- Lu2TiCoO6 (space group Fm-3m): SevenNet-l3i5 (machine-learned potential) lowest zone-center optical phonon frequency (negative if imaginary) -365.5 cm⁻¹
- ordered InAs0.5Sb0.5 (space group P3m1): PBEsol lowest zone-center optical phonon frequency (negative if imaginary) 32.38 cm⁻¹
- B2AsSb (space group P-4m2), -2% biaxial strain in the (001) plane: WC lowest zone-center optical phonon frequency (negative if imaginary) 149.3 cm⁻¹
- ordered In0.75Ga0.25Se (space group I-42m), at the lattice parameters of In3GaTe4: MACE-MPA-0 (machine-learned potential) lowest zone-center optical phonon frequency (negative if imaginary) -38.99 cm⁻¹
- In2GaSb3 (space group I-4m2): PET-OMAD-S (machine-learned potential) lowest zone-center optical phonon frequency (negative if imaginary) 44.30 cm⁻¹
- LiPb (space group Fd-3m): r2SCAN lowest zone-center optical phonon frequency (negative if imaginary) 76.49 cm⁻¹
- GeSi2 (space group I-4m2), +2% uniaxial strain along [001]: GFN1-xTB (tight binding) lowest zone-center optical phonon frequency (negative if imaginary) 82.74 cm⁻¹
- rutile germanium oxide (space group P42/mnm), uniaxial strain ε = -2.4% along [001]: rigid-ion Morse (force field) lowest zone-center optical phonon frequency (negative if imaginary) 230.4 cm⁻¹
- ordered CdS0.25Se0.25Te0.5 (space group Pm): PBE lowest zone-center optical phonon frequency (negative if imaginary) 27.34 cm⁻¹
- CuBiO2 (space group P3m1): PBE+D3 lowest zone-center optical phonon frequency (negative if imaginary) -174.1 cm⁻¹
- Cs2BaPbCl6 (space group P4/mmm): MACE-MPA-0+D3(BJ) (machine-learned potential) lowest zone-center optical phonon frequency (negative if imaginary) -51.67 cm⁻¹
- LiLaZn4Ge4 (space group P4mm): MACE-MPA-0 (machine-learned potential) lowest zone-center optical phonon frequency (negative if imaginary) -30.30 cm⁻¹